Simulation summary

crystal & system & theory & remark & initial-state Ga 2p binding-energy shift from the perfect crystal (mean over 2 atoms 2.4 Å from the defect's centre, the lower in value of 2 sorts there) [eV] & initial-state Ga 2p binding-energy shift from the perfect crystal (one atom 2.4 Å from the defect's centre, the higher in value of 2 sorts there) [eV] & initial-state Ga 2p binding-energy shift from the perfect crystal (mean over 2 atoms 3.4 Å from the defect's centre) [eV] \\
\hline
GaN & Ca$_{Ga}$–V$_{N}$, in the q = 0 charge state & r²SCAN & such values missed their lab check, which had only other elements & 0.61 & 0.68 & -0.13 \\